Calculated properties

PET-OMAD-S (machine-learned potential) predicts that SiSn (space group Fm-3m) has a modulus of rigidity (Hill average) of 28.56 GPa, a Young's modulus E in the Hill approximation of 75.79 GPa, a stiffness matrix element C11 of 170.5 GPa, a stiffness matrix element C12 of 24.22 GPa, a stiffness matrix element C44 of 13.35 GPa and a ν (Hill average) of 0.327. SevenNet-0 (machine-learned potential) gives Hf4Zr3Al (space group P-6m2) a modulus of rigidity (Hill average) of 12.84 GPa, a Young's modulus E in the Hill approximation of 36.91 GPa, a stiffness matrix element C11 of 118.2 GPa, a stiffness matrix element C12 of 91.99 GPa, a stiffness matrix element C13 of 92.15 GPa and a stiffness matrix element C33 of 105.7 GPa. PBE+D3(BJ) gives ordered P₂Se₀.₅S₂.₅ (space group Cm) a modulus of rigidity (Hill average) of 22.66 GPa, a Young's modulus E in the Hill approximation of 53.82 GPa and a Γ-point frequency of the computational cell's topmost phonon branch of 441.6 cm⁻¹. PET-OMAD-S (machine-learned potential) gives Y3Sc2InN6 (space group Pmm2) a modulus of rigidity (Hill average) of 107.0 GPa and a Young's modulus E in the Hill approximation of 265.8 GPa. RPBE gives ordered Ta₀.₅Nb₀.₅Te₄ (space group P422) a modulus of rigidity (Hill average) of 19.35 GPa, a Young's modulus E in the Hill approximation of 47.18 GPa, a Γ-point frequency of the computational cell's topmost phonon branch of 205.8 cm⁻¹, a ν (Hill average) of 0.219, a polycrystalline longitudinal sound velocity of 2.816 km/s and an isotropic aggregate V_S of 1.689 km/s. SevenNet-0 (machine-learned potential) predicts that ordered Sn₀.₅Ge₀.₂₅Si₀.₂₅N (space group Pma2) has a modulus of rigidity (Hill average) of 44.59 GPa, a Young's modulus E in the Hill approximation of 114.7 GPa, a Γ-point frequency of the computational cell's topmost phonon branch of 750.5 cm⁻¹, a ν (Hill average) of 0.286, a polycrystalline longitudinal sound velocity of 5.008 km/s and an isotropic aggregate V_S of 2.742 km/s. MACE-MPA-0 (machine-learned potential) gives HfTaSi₄ (space group C2/m) a modulus of rigidity (Hill average) of 106.2 GPa, a Young's modulus E in the Hill approximation of 262.2 GPa, a Γ-point frequency of the computational cell's topmost phonon branch of 433.0 cm⁻¹, a ν (Hill average) of 0.235, a polycrystalline longitudinal sound velocity of 6.002 km/s and an isotropic aggregate V_S of 3.533 km/s. SevenNet-0 (machine-learned potential) gives Ca₈BiSb₃O₂ (space group Amm2) a modulus of rigidity (Hill average) of 22.19 GPa, a Young's modulus E in the Hill approximation of 57.08 GPa, a Γ-point frequency of the computational cell's topmost phonon branch of 334.6 cm⁻¹, a ΔE_mix vs. I4/mmm Ca₄Sb₂O and I4/mmm Ca₄Bi₂O of 1.610 meV per atom, a ν (Hill average) of 0.286 and a polycrystalline longitudinal sound velocity of 4.209 km/s. MACE-MPA-0+D3(BJ) (machine-learned potential) predicts that Al4In2Ga2Te3Se5 (space group Pm) has a modulus of rigidity (Hill average) of 14.66 GPa, a Young's modulus E in the Hill approximation of 37.19 GPa, a Γ-point frequency of the computational cell's topmost phonon branch of 348.5 cm⁻¹, a ΔE_mix vs. Pm In₆Ga₂Te₃Se₅ and Pm Al₆Ga₂Te₃Se₅ of -3.694 meV per atom and a ν (Hill average) of 0.268. MACE-MPA-0 (machine-learned potential) predicts that HfSnGeSiO8 (space group C2) has a modulus of rigidity (Hill average) of 13.83 GPa, a Young's modulus E in the Hill approximation of 30.56 GPa and a Γ-point frequency of the computational cell's topmost phonon branch of 958.0 cm⁻¹. MACE-MPA-0 (machine-learned potential) gives A15 Nb₃In a modulus of rigidity (Hill average) of 53.81 GPa, a Young's modulus E in the Hill approximation of 139.6 GPa, a stiffness matrix element C11 of 180.9 GPa, a stiffness matrix element C12 of 81.67 GPa, a stiffness matrix element C44 of 56.82 GPa and a ν (Hill average) of 0.297. PET-OMAD-S (machine-learned potential) predicts that Ca₂WSeO₈ (space group I4̄) has a modulus of rigidity (Hill average) of 36.89 GPa, a Young's modulus E in the Hill approximation of 96.62 GPa, a Γ-point frequency of the computational cell's topmost phonon branch of 902.3 cm⁻¹, a ΔE_mix vs. I41/a CaSeO₄ and I41/a CaWO₄ of -2.906 meV per atom, a ν (Hill average) of 0.310 and a polycrystalline longitudinal sound velocity of 5.075 km/s.